Relaxed structures from a DFT study of one Ne atom in amorphous Y2Si2O7

They can include metastable forms, forms that only their symmetry keeps from distorting, and reference structures, such as a clean host or a free molecule. Many lattices were held, and may come from another functional. Learned potentials proposed many of the starting structures, and made any amorphous part.

A cell of the film with one added Ne (1 Ne, 70 O, 20 Si and 20 Y atoms), relaxed in r2SCAN+rVV10:
111
Lattice="11.2853 0.0111 -0.2338 0.0026 11.2191 -0.3618 -0.2313 -0.3634 11.5603" pbc="T T T"
O 8.699 9.963 -0.121
O 2.788 10.21 -0.092
Y 7.169 0.113 0.01
Y 9.118 2.885 -0.036
O 11.164 9.269 0.075
Y 8.375 6.372 0.205
Si 4.433 2.599 0.404
Y 1.514 3.081 0.751
O 5.326 1.261 0.854
O 10.386 6.134 1.106
O 8.241 4.38 1.309
Y 5.822 8.021 1.286
O 5.939 10.241 1.288
Si 2.288 10.84 1.324
O 8.432 1.356 1.392
O 10.746 3.372 1.448
O 1.29 0.891 1.495
Y 10.449 0.154 1.582
Y 0.937 7.521 1.628
O 3.601 3.032 1.724
O 6.419 6.009 1.672
O 3.857 7.242 1.807
O 8.152 8.008 1.766
Si 10.948 4.878 1.99
O 1.286 5.118 2.09
Si 5.158 0.302 2.241
O 1.521 9.738 2.261
Si 7.094 4.758 2.402
O 3.592 0.112 2.558
O 8.939 10.48 2.595
O 6.239 3.52 2.914
Si 8.944 8.907 2.861
O 10.52 8.354 3.024
Si 3.649 6.741 3.312
O 5.801 0.986 3.538
O 10.606 1.404 3.495
Y 8.142 1.275 3.638
O 10.658 5.126 3.576
O 2.122 7.284 3.673
Ne 6.065 9.653 3.739
Y 4.326 3.092 3.795
O 3.623 5.187 3.833
O 7.833 5.308 3.832
O 1.669 2.902 4.29
O 4.753 7.482 4.297
O 8.266 8.531 4.317
Y 1.314 9.322 4.447
Y 1.458 5.217 4.62
Y 9.577 6.761 4.595
Si 0.591 1.733 4.664
O 3.411 9.603 5.142
O 1.341 0.368 5.181
O 8.32 3.002 5.157
Si 7.757 4.513 5.284
O 8.42 0.166 5.564
O 0.383 7.256 5.596
Si 4.352 8.356 5.614
O 6.205 4.436 5.762
O 4.827 2.235 5.956
O 11.158 2.193 5.953
O 5.625 9.159 6.246
O 8.622 5.484 6.266
Y 7.829 9.535 6.309
Y 4.653 0.069 6.559
O 0.807 4.723 6.582
O 9.565 8.079 6.566
O 0.47 9.614 6.56
O 3.527 7.378 6.655
Si 5.538 3.419 6.848
Y 8.819 1.721 6.909
Si -0.062 8.138 6.887
Si 0.413 3.37 7.253
Y 1.055 0.432 7.492
O 6.929 0.22 7.726
O 6.802 2.744 7.766
O 4.538 4.175 7.79
O 3.068 -0.06 7.879
O 10.259 3.495 7.89
O 1.546 2.62 8.132
O 10.153 0.6 8.249
Y 9.201 6.63 8.242
Si 3.524 7.304 8.298
O 0.172 7.557 8.355
O 7.495 8.115 8.389
O 5.064 7.192 8.736
Si 6.487 1.405 8.759
O 2.642 6.044 8.898
O 2.941 8.684 8.917
O 4.905 1.292 8.968
Y 3.481 3.216 9.341
O 10.067 9.583 9.313
Si 6.208 8.136 9.411
Si 10.382 4.039 9.457
O 0.085 5.299 9.501
Y 3.581 10.793 9.607
O 0.938 -0.267 9.735
Si 10.601 -0.042 9.658
O 5.666 9.674 9.735
O 8.91 4.569 9.912
Y 1.078 8.755 10.025
O 7.407 1.424 10.077
Si 1.593 5.626 10.102
O 9.337 7.268 10.326
O 10.915 2.923 10.435
Si 9.592 8.797 10.701
O 2.12 4.267 10.764
O 6.498 7.383 10.844
O 10.062 0.57 11.031
O 3.001 1.586 10.991
O 4.969 3.273 11.055
O 1.427 6.862 11.119

A cell of the film (70 O, 20 Si and 20 Y atoms), relaxed in r2SCAN+rVV10:
110
Lattice="11.2853 0.0111 -0.2338 0.0026 11.2191 -0.3618 -0.2313 -0.3634 11.5603" pbc="T T T"
O 8.724 10.014 -0.161
Y 9.142 2.855 -0.056
O 2.812 10.184 -0.106
O 11.174 9.248 0.048
Y 7.135 0.113 0.072
Y 8.37 6.357 0.184
Si 4.462 2.536 0.53
Y 1.53 3.066 0.757
O 5.361 1.227 1.069
O 10.384 6.107 1.081
O 8.228 4.349 1.283
Y 5.801 7.972 1.315
Si 2.308 10.804 1.315
O 8.459 1.355 1.395
O 1.335 0.878 1.513
O 10.75 3.347 1.455
O 6.005 10.176 1.464
Y 10.487 0.147 1.575
Y 0.937 7.501 1.577
O 6.4 5.965 1.699
O 3.79 7.182 1.712
O 8.159 7.995 1.713
O 3.578 2.999 1.807
Si 10.947 4.861 1.979
O 1.285 5.102 2.079
O 1.484 9.716 2.227
Si 5.172 0.205 2.41
Si 7.088 4.698 2.394
O 3.593 -0.002 2.616
O 8.949 10.482 2.573
Si 8.908 8.908 2.825
O 6.253 3.444 2.935
O 10.48 8.348 3.027
Si 3.611 6.734 3.236
O 10.637 1.388 3.511
O 10.647 5.129 3.562
O 2.099 7.285 3.633
Y 8.18 1.253 3.663
O 5.759 0.822 3.779
O 3.609 5.211 3.834
O 7.828 5.263 3.824
Y 4.303 3.142 3.856
O 4.76 7.524 4.134
O 1.703 2.908 4.283
O 8.173 8.539 4.254
Y 1.271 9.31 4.404
Y 1.437 5.237 4.619
Y 9.538 6.774 4.552
Si 0.636 1.73 4.661
O 3.372 9.56 5.065
O 1.407 0.366 5.153
O 8.351 2.989 5.174
Si 7.771 4.494 5.289
Si 4.366 8.344 5.493
O 8.498 0.175 5.59
O 0.359 7.242 5.577
O 6.225 4.415 5.794
O 4.781 2.287 6.003
O 5.648 9.173 6.048
O -0.052 2.172 6.198
Y 4.665 0.059 6.28
O 8.632 5.488 6.251
Y 7.813 9.547 6.258
O 9.541 8.095 6.513
O 0.474 9.613 6.534
O 0.906 4.699 6.596
O 3.61 7.348 6.574
Y 8.879 1.736 6.937
Si 5.564 3.413 6.903
Si -0.086 8.144 6.857
Si 0.494 3.354 7.276
Y 1.147 0.42 7.46
O 6.813 0.163 7.659
O 3.203 0 7.781
O 6.823 2.676 7.776
O 10.319 3.494 7.88
O 4.637 4.177 7.91
O 1.611 2.598 8.168
Y 9.178 6.652 8.223
Si 3.545 7.314 8.226
O 10.233 0.627 8.251
O 0.127 7.56 8.327
O 7.482 8.144 8.39
O 5.067 7.221 8.718
Si 6.498 1.321 8.76
O 2.654 6.072 8.848
O 2.929 8.701 8.801
O 4.965 1.296 9.186
O 10.116 9.606 9.299
Y 3.578 3.171 9.436
Si 10.407 4.064 9.44
Si 6.206 8.142 9.43
O 0.13 5.303 9.481
Y 3.594 10.79 9.54
Si 10.679 -0.029 9.649
O 1.018 -0.281 9.698
O 5.656 9.666 9.796
O 8.925 4.599 9.856
O 7.514 1.304 10.02
Y 1.104 8.734 9.989
Si 1.641 5.619 10.069
O 9.315 7.288 10.307
O 10.926 2.967 10.448
Si 9.603 8.815 10.673
O 2.173 4.27 10.753
O 6.482 7.362 10.852
O 10.188 0.588 11.039
O 3.051 1.537 11.081
O 1.46 6.855 11.086
O 5.023 3.22 11.213
